Simulation summary

IrRhAl6 in C2/m, no. 12; LDA (remark: doubtful: it includes the strain energy of another functional's geometry); mixing energy relative to IrAl3 and RhAl3 in the P63/mmc structure: 2.279 meV/atom